{"compound": "a-InGaZnO₄ obtained at a quenching rate of 270 K ps⁻¹", "system": "In atom (bonded to 6 O; 3.95 Å from the defect) at interstitial H (charge -1; as a hydroxyl; nearest metals Ga at 2.5 Å, Ga at 2.6 Å, Zn at 2.6 Å, In at 2.7 Å and Ga at 2.8 Å)", "method": "LAK on r²SCAN geometries", "remark": "such values missed their lab check, which had only other elements; a learned potential made the glass; it may ionize in a larger cell; metals trap two of the electrons, and in HSE06 such forms are almost never as stable as charge +1; includes a lasting rearrangement of the glass", "¹¹⁵In nuclear quadrupole coupling constant (C_Q) [MHz]": 181}
{"compound": "amorphous mixed oxide of indium, gallium and zinc in the atomic proportions 4:1:1", "system": "In atom (bonded to 6 O; 3.36 Å from the defect) at interstitial H (charge -1; as H on metal; nearest metals Zn at 1.8 Å, In at 1.8 Å, In at 2.8 Å, Ga at 2.9 Å and In at 3.0 Å)", "method": "HSE06 on r²SCAN geometries", "remark": "such values missed their lab check, which had only other elements; a learned potential made the glass; usually not the lowest form at this charge", "¹¹⁵In nuclear quadrupole coupling constant (C_Q) [MHz]": 74}
{"compound": "amorphous InZnO_x (In/Zn = 2/1)", "system": "In atom (bonded to 6 O; 3.49 Å from the defect) at an O vacancy holding two H (charge +2; as one H on metal and a hydroxyl; the missing O was bonded to 4 In; nearest metals In at 2.1 Å, In at 2.2 Å, In at 2.7 Å, In at 3.1 Å and In at 3.5 Å)", "method": "HSE06 on r²SCAN geometries", "remark": "such values missed their lab check, which had only other elements; a learned potential made the glass", "¹¹⁵In nuclear quadrupole coupling constant (C_Q) [MHz]": -177}
{"compound": "amorphous In-Ga-Zn oxide (In:Ga:Zn = 2:1:2)", "system": "In atom (bonded to 5 O; 3.61 Å from the defect) at interstitial H (charge -1; as a hydroxyl; nearest metals Zn at 2.3 Å, Zn at 2.4 Å, In at 2.5 Å, In at 2.7 Å and In at 3.3 Å)", "method": "HSE06 on r²SCAN geometries", "remark": "such values missed their lab check, which had only other elements; a learned potential made the glass; metals trap two of the electrons, and in HSE06 such forms are almost never as stable as charge +1; includes a lasting rearrangement of the glass", "¹¹⁵In nuclear quadrupole coupling constant (C_Q) [MHz]": 205}
{"compound": "amorphous In-Ga-Zn oxide (In:Ga:Zn = 1:3:2)", "system": "In atom (bonded to 5 O; 2.27 Å from the defect) at an O vacancy (charge +2; the missing O was bonded to 1 In and 2 Ga; nearest metals Ga at 2.3 Å, In at 2.3 Å, Ga at 2.8 Å, Ga at 3.2 Å and Ga at 3.2 Å)", "method": "HSE06 on r²SCAN geometries", "remark": "such values missed their lab check, which had only other elements; a learned potential made the glass", "¹¹⁵In nuclear quadrupole coupling constant (C_Q) [MHz]": -170}
{"compound": "amorphous form of In₂O₃", "system": "In atom (bonded to 6 O; to 5 O without the defect; 3.10 Å from the defect) at an O vacancy (charge 0; the missing O was bonded to 4 In; nearest metals In at 1.8 Å, In at 2.2 Å, In at 2.9 Å, In at 3.0 Å and In at 3.1 Å)", "method": "LAK on r²SCAN geometries", "remark": "such values missed their lab check, which had only other elements; a learned potential made the glass; it may ionize in a larger cell; includes a lasting rearrangement of the glass", "¹¹⁵In nuclear quadrupole coupling constant (C_Q) [MHz]": 191}
{"compound": "amorphous In-Ga-Zn oxide (In:Ga:Zn = 10:1:1)", "system": "In atom (bonded to 5 O at 2.09 to 2.30 Å), defect-free, quenched sample 3", "method": "HSE06 on r²SCAN geometries", "remark": "such values missed their lab check, which had only other elements; a learned potential made the glass; the sign means little, as η is near 1", "¹¹⁵In nuclear quadrupole coupling constant (C_Q) [MHz]": -178}
{"compound": "amorphous mixed oxide of indium, gallium and zinc in the atomic proportions 2:1:1", "system": "In atom (bonded to 5 O; to 6 O without the defect; 2.56 Å from the defect) at an O vacancy (charge 0; the missing O was bonded to 4 In; nearest metals In at 1.9 Å, In at 2.2 Å, In at 2.6 Å, In at 2.7 Å and Zn at 3.2 Å)", "method": "LAK on r²SCAN geometries", "remark": "such values missed their lab check, which had only other elements; a learned potential made the glass", "¹¹⁵In nuclear quadrupole coupling constant (C_Q) [MHz]": -82}